tetragonal Al4AuCu3 in P4/mmm, no. 123 by r²SCAN => electronic DOS in a window of about ±0.2 eV centered on the Fermi energy 0.270 states/eV per atom
orthorhombic Au6VTa in Cmmm, no. 65 by PBEsol => lowest zone-centre optic mode frequency (negative when imaginary) 47.73 1/cm
trigonal HgAcO6I in P312, no. 149, biaxially strained by +3% in the (0001) plane, cell otherwise fixed by r2SCAN+D3(BJ) (remark: without LO-TO splitting) => highest Γ-point phonon frequency 674 1/cm
cubic Rb3PSe4 in I-43m, no. 217 by LDA => directional harmonic mean hole mass ⟨1/mh*⟩⁻¹ 1.244 m₀